Simulation summary

We ran DD-RSH-CAM on H_O in sinoite (Si₂ON₂) and found that its shortest H–Si bond length, q = +1 is 1.72 Å, its off-center distance of the H dopant, charge state +1 is 0.14 Å, its shortest H–Si bond length, q = 0 is 1.71 Å, its off-center distance of the H dopant, charge state 0 is 0.05 Å, its shortest H–Si bond length, q = -1 is 1.56 Å and its off-center distance of the H dopant, charge state -1 is 1.61 Å.

When H_C in 4H-SiC (P6₃mc) (2a site, CN = 4 (Si), d_avg = 1.89 Å) is calculated with hybrid DFT (HSE06), the shortest H–Si bond length, q = +3 is 1.97 Å, the off-center distance of the H dopant, charge state +3 is 0.24 Å, the shortest H–Si bond length, q = +1 is 1.64 Å, the off-center distance of the H dopant, charge state +1 is 1.03 Å, the shortest H–Si bond length, q = 0 is 1.62 Å and the off-center distance of the H dopant, charge state 0 is 0.93 Å.